[DFT-PBEsol] wurtzite AlN with Er on 50% of the cation sites, stress-free, one quasi-random Al24Er24N48 cell (remark: the same calculation in r2SCAN+rVV10 missed its lab check): εxx^∞ (x ⊥ c) = 5.94, ε∞,∥ = 6.20
[DFT-r2SCAN] wurtzite GaN co-doped with Mg (12.5% of cation sites) and Hf (12.5% of cation sites), σ = 0, single SQS configuration, Ga36Mg6Hf6N48 (remark: the same calculation in r2SCAN+rVV10 missed its lab check): εxx^∞ (x ⊥ c) = 5.51, ε∞,∥ = 5.75
[DFT (LDA)] wurtzite ZnO with Mg on 66.7% of the cation sites, (0001) film at 0% biaxial strain, one quasi-random Mg32Zn16O48 cell (remark: the same calculation in r2SCAN+rVV10 missed its lab check): εxx^∞ (x ⊥ c) = 3.42, ε∞,∥ = 3.50
[DFT-PBEsol] wurtzite AlN co-doped with Zn (16.7% of cation sites) and Ti (16.7% of cation sites), (0001) film, +1% biaxial strain, one Al32Zn8Ti8N48 SQS (remark: the same calculation in r2SCAN+rVV10 missed its lab check): εxx^∞ (x ⊥ c) = 5.81, ε∞,∥ = 6.21
[DFT-r2SCAN] wurtzite GaN with Sc on 8.33% of the cation sites, (0001) film at 0% biaxial strain, one quasi-random Ga44Sc4N48 cell (remark: the same calculation in r2SCAN+rVV10 missed its lab check): εxx^∞ (x ⊥ c) = 5.48, ε∞,∥ = 5.64
[DFT (LDA)] wurtzite AlN co-doped with Mg (6.25% of cation sites) and W (2.08% of cation sites), σ = 0, single SQS configuration, Al44Mg3WN48 (remark: the same calculation in r2SCAN+rVV10 missed its lab check): εxx^∞ (x ⊥ c) = 4.65, ε∞,∥ = 4.97
[DFT (LDA)] wurtzite-type AlN with scandium on 41.7% of the cation sites, segregated to every second (0001) plane, Al28Sc20N48 periodic cell, no epitaxial constraint, relaxed lattice (remark: the same calculation in r2SCAN+rVV10 missed its lab check): εxx^∞ (x ⊥ c) = 5.68, ε∞,∥ = 5.74
[r2SCAN+rVV10] Ce-doped wurtzite Zn0.67Mg0.33O with Ce on 2.08% of cation sites and charge-compensating vacancies on 2.08% of cation sites, σ = 0, single SQS configuration, Zn30Mg16CeO48 (remark: this method missed its lab check): εxx^∞ (x ⊥ c) = 3.74, ε∞,∥ = 3.81
[DFT-HSE06] wurtzite GaN co-doped with Ca (4.17% of cation sites) and Nb (2.08% of cation sites), σ = 0, single SQS configuration, Ga45Ca2NbN48 (remark: the same calculation in r2SCAN+rVV10 missed its lab check): εxx^∞ (x ⊥ c) = 5.20, ε∞,∥ = 5.35
[DFT-HSE06] wurtzite GaN co-doped with Sr (8.33% of cation sites) and Si (8.33% of cation sites), σ = 0, single SQS configuration, Ga40Sr4Si4N48 (remark: the same calculation in r2SCAN+rVV10 missed its lab check): εxx^∞ (x ⊥ c) = 5.16, ε∞,∥ = 5.31
[DFT-r2SCAN] wurtzite GaN co-doped with Zn (8.33% of cation sites) and Hf (8.33% of cation sites), (0001) film, -2% biaxial strain, one Ga40Zn4Hf4N48 SQS (remark: the same calculation in r2SCAN+rVV10 missed its lab check): εxx^∞ (x ⊥ c) = 5.53, ε∞,∥ = 5.88
[r2SCAN+rVV10] wurtzite GaN with Be on 25% of the cation sites and Sn on 25% of the cation sites, stress-free, one quasi-random Ga24Be12Sn12N48 cell (remark: this method missed its lab check): εxx^∞ (x ⊥ c) = 5.92, ε∞,∥ = 6.07
[DFT-PBEsol] wurtzite AlN with Zr on 6.25% of the cation sites and compensating vacancies on 2.08% of the cation sites, (0001) film at -1% biaxial strain, one quasi-random Al44Zr3N48 cell (remark: the same calculation in r2SCAN+rVV10 missed its lab check): εxx^∞ (x ⊥ c) = 4.82, ε∞,∥ = 5.09
[r2SCAN+rVV10] wurtzite-type AlN with indium on 16.7% of the cation sites, segregated to every second (0001) plane, Al40In8N48 periodic cell, no epitaxial constraint, relaxed lattice (remark: this method missed its lab check): εxx^∞ (x ⊥ c) = 4.58, ε∞,∥ = 4.80
[DFT-PBEsol] wurtzite AlN with Mg on 4.17% of the cation sites and Ti on 4.17% of the cation sites, stress-free, one quasi-random Al44Mg2Ti2N48 cell (remark: the same calculation in r2SCAN+rVV10 missed its lab check): εxx^∞ (x ⊥ c) = 4.74, ε∞,∥ = 5.02
[r2SCAN+rVV10] wurtzite AlN co-doped with Ca (16.7% of cation sites) and Ge (16.7% of cation sites), σ = 0, single SQS configuration, Al32Ca8Ge8N48 (remark: this method missed its lab check): εxx^∞ (x ⊥ c) = 4.70, ε∞,∥ = 4.82